Computed values

[PBEsol] SiSn in Pmm2, (100) surface, 14.7 Å film, hydrogen-capped: ionization energy = 4.41 eV
[PW91] GeSSe, neutral S-on-Se antisite in a sheet, 36-atom cell (remark: doubtful): ionization energy = 6.15 eV
[r2SCAN+D3(BJ)] γ-indium(II) selenide, free-standing 2D crystal, number of layers: 2: ionization energy = 5.90 eV
[PBEsol] Sn3SSeTe in P3m1, (11-20) surface, 6.4 Å film: ionization energy = 4.27 eV
[r²SCAN] silicon dioxide (SiO₂) in Pna2₁, (010)-oriented surface, film thickness 7.0 Å: ionization energy = 8.31 eV; vs expt.: SiO2 (amorphous): ionisation energy 9.4 eV
[HSE06@PBE] ordered ZnS₀.₅Se₀.₅ (112̄0) in R3m, film thickness 5.8 Å: ionization energy = 6.55 eV
[PBE] ordered Sn₀.₅Ge₀.₅Sb₂Se₄, free-standing 2D crystal (remark: doubtful): ionization energy = 5.42 eV
[PBEsol] CdZnTe2, (11-20) film, about 9 Å thick ({110} on the underlying cubic axes), with S for the outermost Te: ionization energy = 5.44 eV
[HSEsol] zinc-blende CdS in F-43m, (110) surface, 16.5 Å film: ionization energy = 6.69 eV; vs expt.: CdS (phase not stated): ionisation energy 6.7 eV (single crystal, (110) face, 1x1 surface)
[PBE] VTaO₅ (010) in P2₁/m, film thickness 3.7 Å: ionization energy = 6.95 eV
[r²SCAN] InGaS2Te in Imm2, (010) surface, 15.0 Å film: ionization energy = 5.50 eV
[PBEsol] magnesium silicon nitride (MgSiN₂) in P3m1, (112̄0)-oriented surface, film thickness 4.6 Å: ionization energy = 5.16 eV
[PBE0@PBE] BaPI (010) in Cc, film thickness 12.7 Å (remark: doubtful: the cells may differ in a second way, such as a distortion that only some of them made, so their differences needn't come from the stated change): ionization energy = 4.66 eV
[LDA] thortveitite (scandium pyrosilicate), (110)-oriented surface, film thickness 10.2 Å: ionization energy = 7.39 eV
[HSE06@PBE] CsGeBr₂Cl (010) in Cm, film thickness 16.0 Å: ionization energy = 6.04 eV
[PBE] rock-salt ScN in Fm-3m, (001) surface, 9.0 Å film: ionization energy = 3.52 eV